Calculated properties

An O atom (bonded to 2 In and 1 Zn at 1.97 to 2.15 Å) in low-density a-InGaZnO4 (ρ = 5.53 g/cm³) (defect-free, quenched sample 1) was studied in LAK on r2SCAN geometries (remark: such values missed their lab check; a learned potential made the glass), where its oxygen-17 quadrupolar coupling C_Q equals 5.47 MHz.